two-atom system of uncharged Mn and Zn in free space, unrestricted formalism, lowest electronic state obtained
functional: scalar-relativistic r2SCAN
remark: spin-contaminated, so the true ground state's may differ
net number of unpaired spins at a separation of 2 Å: 5
net number of unpaired spins at a separation of 2.2 Å: 5